First-principles data

cubic Th3P4-type trititanium tetranitride by GW (G0W0 from r2SCAN) -> calculated minimum direct energy gap 0.863 eV
orthorhombic ScTaN₂O (space group Fmm2) by HSE -> calculated minimum direct energy gap 2.804 eV
orthorhombic lutetium titanium oxide (Lu₂TiO₅) (space group Cmcm) by HISS -> calculated minimum direct energy gap 5.626 eV
rhombohedral ordered MgS₀.₈Te₀.₂ (space group R3m) by r²SCAN -> calculated minimum direct energy gap 1.866 eV
orthorhombic Zn₂GaNO₂ (space group Cmc2₁) by HSE -> calculated minimum direct energy gap 2.607 eV
monoclinic Sc₂TlO₄F (space group C2/m) by B3PW91 -> calculated minimum direct energy gap 3.676 eV
monoclinic ordered AlP₀.₅Sb₀.₅ (space group Cm) by r²SCAN -> calculated minimum direct energy gap 1.214 eV
NaAlS2 (space group R-3m) by CAM-B3LYP -> calculated minimum direct energy gap 7.067 eV